With r²SCAN+rVV10, we obtain for a perovskite SrTiO3 supercell of 4 formula units with 2 Ti replaced by Nb and 1 Sr removed (most stable of the configurations tested, unstressed, C2 space group) (remark: not checked against measurements) a mean Sr–X distance (X = bonded atom) of 2.737 Å, a shortest bond distance involving strontium of 2.610 Å, an effective coordination number of Sr of 11.4, a maximum Sr displacement from the ideal position of 0.08 Å, a mean Ti–X distance (X = bonded atom) of 1.946 Å and a shortest bond distance involving titanium of 1.869 Å.